crystal, space group, system, theory, remark, result
O vacancy with added N near the interface of monoclinic HfO2(001) on amorphous SiO2, -, "interface 2, 0.5 Å deep in the monoclinic HfO2", HSE06, one site in one model; shallow levels aren't counted, favored charge state at EF = EV of monoclinic HfO2 2 e; stable charge state for a Fermi level at the conduction band bottom of monoclinic HfO2 -1 e
amorphous In-Ga-Zn oxide (In:Ga:Zn = 3:1:1), -, "O atom (bonded to 3 In and 1 Zn at 1.87 to 2.27 Å), defect-free, quenched sample 7", HSE06 on r2SCAN geometries, such values missed their lab check; a learned potential made the glass, ¹⁷O quadrupole coupling C_Q (eQV_zz/h) 2.69 MHz
monoclinic ZrO2(010) between TiN(001) electrodes with 5.5 more O per nm², -, "Ti atom (bonded to 5 N at 1.98 to 2.47 Å, 1 O at 2.02 Å and 1 F at 2.05 Å; bonded to the added F; 0.3 Å outside the electrode's outer plane) at interstitial F (2.1 Å into the monoclinic ZrO2(010) from the electrode's outer plane) in a stack", r2SCAN ΔSCF, atoms' shifts narrowly missed their lab check; one small model of the interface; includes a wider rearrangement of the stack, change in the same atom's Ti 2p binding energy on introducing the defect 0.24 eV
α-cristobalite SiO2(101) with 4.9 single silanols per nm², -, "reaction O-W(NtBu)2(NMe2)* + H → O-W(NtBu)2(NMeCH2)* + H2 (hydrogen abstraction by a radical; following O-H* + W(NtBu)2(NMe2)2 → O-W(NtBu)2(NMe2)* + HNMe2; the grafted W is bonded to one O of the surface), 1.63 nm² cell", r2SCAN+rVV10, no other adsorption site was searched, ΔZPE of adsorption prior to reaction 0.01 eV
ordered Mg0.25Zn0.75Se, P-43m, "Mo interstitial, chemically ordered alloy", DD-RSH-CAM, a lower state may be missing; less sure for a partly filled d or f shell; this method missed its lab check, E(+2/+3) - E_VBM 1.09 eV; E_CBM - E(+2/+3) 2.28 eV; E(+1/+2) - E_VBM 1.96 eV; E_CBM - E(+1/+2) 1.41 eV; E(0/+1) - E_VBM 2.84 eV; E_CBM - E(0/+1) 0.53 eV
a single Pd adatom at an A step (with a square microfacet) of Au(111), -, -, transition-state theory on r2SCAN+rVV10, this method missed its lab check on barriers, ledge-diffusion hop rate per path along the step bottom at 25 °C 370 s⁻¹; ledge-diffusion hop rate per path along the step bottom at 100 °C 38000 s⁻¹; ledge-diffusion hop rate per path along the step bottom at 250 °C 7.4e+06 s⁻¹; ledge-diffusion hop rate per path along the step bottom at 400 °C 1.4e+08 s⁻¹
amorphous In-Ga mixed oxide with a molar In-to-Ga ratio of 1:1, -, "O atom (bonded to 2 In and 1 Ga; 2.93 Å from the defect) at interstitial H (charge -1; as H on metal; nearest metals Ga at 1.7 Å, In at 1.8 Å, Ga at 2.7 Å, In at 3.1 Å and Ga at 3.3 Å)", LAK on r2SCAN geometries, such values missed their lab check; a learned potential made the glass; usually not the lowest form at this charge; includes a lasting rearrangement of the glass, ¹⁷O quadrupole coupling C_Q (eQV_zz/h) 5.50 MHz
bare TiN (100) substrate, -, "surface Ti atom (bonded to 5 N, and to Cl of the adsorbate; 0.1 Å below the adsorbate-free surface's top heavy atom; one of 4 alike) beside the adsorbed product of the step Si2Cl6 → SiCl3* + SiCl3* (SiCl3 = trichlorosilyl), at a coverage of 0.86/nm²", r2SCAN+rVV10, the product may have lower forms, smallest bond length d(Ti–N) 2.06 Å; length of the longest titanium–nitrogen bond 2.13 Å; Ti–Cl bond length to the adsorbate 2.70 Å